Calculations on Cu2GeTe3 (space group Imm2) with r2SCAN+rVV10 yield a shear modulus G of 25 GPa and a modulus of elasticity in tension of 66 GPa.
Calculations on KMgP (space group P6_3/mmc) (nonmagnetic calculation) with r2SCAN yield a shear modulus G of 22 GPa and a modulus of elasticity in tension of 54 GPa.